Calculated properties

According to r²SCAN, Ca2LaIrO6 (calcium lanthanum iridium oxide) (P21/c) has a number of electrons in occupied 5d states per La atom of 1.3, a centre of gravity of the occupied La 5d states with respect to the Fermi energy of -3.94 eV, a number of electrons in occupied 4f states per La atom of 0.3, a centre of gravity of the occupied La 4f states with respect to the Fermi energy of -2.80 eV, a number of electrons in occupied 5d states per Ir atom of 6.3 and a centre of gravity of the occupied Ir 5d states with respect to the Fermi energy of -4.52 eV.

At the r2SCAN+rVV10 level, Tl4Ce3NpS8 (thallium cerium neptunium sulfide) (R-3m) shows an average electron effective mass of 7.10 m0.

At the r²SCAN level, the Cu-Au-In compound Cu4Au5In (P4/mmm) shows a real permittivity ε′ at 633 nm of -13 and an imaginary dielectric function ε_2(633 nm) of 7.3.

According to r²SCAN, the Sr-Ag-Ga compound Sr5Ag2Ga (I4/mcm) has a ħω_p of 2.23 eV, an rms electron group velocity at E_F of 3.23 ×10⁵ m/s, a ρ_0 × λ of 34.1 ×10⁻¹⁶ Ω m², a smallest principal plasma frequency of 2.19 eV, a Drude plasma energy (maximum over directions) of 2.25 eV and a ρλ product along the best axis of 33.0 ×10⁻¹⁶ Ω m².

At the r2SCAN+rVV10 level, Sr2LaIr (Amm2) shows a DOS at E_F with SOC of 0.52 per eV per atom.

At the r²SCAN level, the Mg-Ni-Al compound MgNi4Al8 (I4/mmm) shows an average Bader volume of Mg of 6.0 Å3, an average Bader volume of Ni of 22.0 Å3 and an average Bader volume of Al of 10.7 Å3.

At the r²SCAN level, the Ni-Rh-Zn compound Ni2RhZn (Cmmm) shows an ε_2 at 0.5 eV excluding the intraband (Drude) term of 88, an ε_2 at 0.75 eV excluding the intraband (Drude) term of 56, an ε_2 at 1 eV excluding the intraband (Drude) term of 43, an ε_2 at 1.25 eV excluding the intraband (Drude) term of 34, an ε_2 at 1.5 eV excluding the intraband (Drude) term of 28 and an ε_2 at 2 eV excluding the intraband (Drude) term of 18.

At the HSE06 level, YCm4N5 (I4/m) shows a calculated energy gap of 0.00 eV.